{"compound": "a-InGaZnO (In:Ga:Zn = 3:2:1)", "system": "In atom (bonded to 6 O; 2.39 Å from the defect) at interstitial H (charge -1; as a hydroxyl; nearest metals In at 2.4 Å, Zn at 2.4 Å, In at 2.5 Å, Ga at 2.6 Å and In at 3.1 Å)", "method": "r2SCAN meta-GGA", "remark": "not checked against measurements; a learned potential made the glass; metals trap two of the electrons, and in HSE06 such forms are almost never as stable as charge +1; without the cell's charged background, about 0.2 eV higher per unit of positive charge; with the core hole its sign may differ", "initial-state In 1s core-level binding energy shift relative to the In average in the defect-free film [eV]": 0.46, "In 1s binding energy shift in the initial-state approximation, relative to the same atom without the defect [eV]": 0.44}
{"compound": "a-InGaZnO (In:Ga:Zn = 3:1:1)", "system": "In atom (bonded to 7 O; to 6 O without the defect; 3.09 Å from the defect) at interstitial H (charge -1; as a hydroxyl; nearest metals Zn at 2.6 Å, In at 2.9 Å, In at 2.9 Å, Ga at 3.0 Å and In at 3.1 Å)", "method": "r2SCAN meta-GGA", "remark": "not checked against measurements; a learned potential made the glass; it may ionize in a larger cell; metals trap two of the electrons, and in HSE06 such forms are almost never as stable as charge +1; without the cell's charged background, about 0.2 eV higher per unit of positive charge; with the core hole its sign may differ", "initial-state In 1s core-level binding energy shift relative to the In average in the defect-free film [eV]": 0.17, "In 1s binding energy shift in the initial-state approximation, relative to the same atom without the defect [eV]": 0.20}
{"compound": "amorphous indium-gallium oxide (2:1 In:Ga)", "system": "In atom (bonded to 6 O; 3.81 Å from the defect) at an O vacancy holding one H (charge +1; as H on metal; the missing O was bonded to 2 In and 1 Ga; nearest metals Ga at 1.9 Å, In at 2.3 Å, In at 2.6 Å, In at 3.2 Å and In at 3.4 Å)", "method": "r2SCAN meta-GGA", "remark": "not checked against measurements; a learned potential made the glass; without the cell's charged background, about 0.2 eV higher per unit of positive charge; with the core hole its sign may differ", "initial-state In 1s core-level binding energy shift relative to the In average in the defect-free film [eV]": -0.12, "In 1s binding energy shift in the initial-state approximation, relative to the same atom without the defect [eV]": 0.03}
{"compound": "amorphous indium-zinc oxide (2:1 In:Zn)", "system": "In atom (bonded to 4 O and 1 H; to 5 O without the defect; 2.04 Å from the defect) at an O vacancy holding two H (charge +2; as one H on metal and a hydroxyl; the missing O was bonded to 1 In and 2 Zn; nearest metals Zn at 1.7 Å, In at 2.1 Å, Zn at 2.5 Å, In at 3.4 Å and In at 3.5 Å)", "method": "r2SCAN meta-GGA", "remark": "not checked against measurements; a learned potential made the glass; without the cell's charged background, about 0.2 eV higher per unit of positive charge; with the core hole its sign may differ", "initial-state In 1s core-level binding energy shift relative to the In average in the defect-free film [eV]": 0.84, "In 1s binding energy shift in the initial-state approximation, relative to the same atom without the defect [eV]": 0.74}
{"compound": "amorphous indium-zinc oxide (5:1 In:Zn)", "system": "In atom (bonded to 4 O; to 5 O without the defect; 2.77 Å from the defect) at an O vacancy (charge +2; the missing O was bonded to 3 In; nearest metals In at 2.3 Å, In at 2.5 Å, In at 2.8 Å, In at 3.2 Å and In at 3.2 Å)", "method": "r2SCAN meta-GGA", "remark": "not checked against measurements; a learned potential made the glass; without the cell's charged background, about 0.2 eV higher per unit of positive charge; with the core hole its sign may differ", "initial-state In 1s core-level binding energy shift relative to the In average in the defect-free film [eV]": 0.87, "In 1s binding energy shift in the initial-state approximation, relative to the same atom without the defect [eV]": 0.44}